Simulation summary

| Crystal | Space group | Functional | Remark | Result |
|---|---|---|---|---|
| TaNbSe5 | I4mm | PET-OMat-S (machine-learned potential) | - | energy of formation -0.3 eV per atom |
| Mo$_4$STe$_7$ | Cm, #8 | rev-vdW-DF2 | - | volume 24 Å³ per atom |
| NdCoPb4 | Cmcm | PBE | - | energy of formation 0.0 eV per atom |
| intermetallic Mn$_2$PtNi | P4/mmm, #123 | RPBE | not the ground state; doubtful: it relaxed to a cell whose proportions differ from the given one's by over 8% | elastic constant C12 68.56 GPa; elastic constant C13 134.8 GPa; elastic constant C33 181.0 GPa; elastic constant C44 105.3 GPa; largest spin moment on one atom 3.829 μB; Poisson's ratio (Hill average) 0.310 |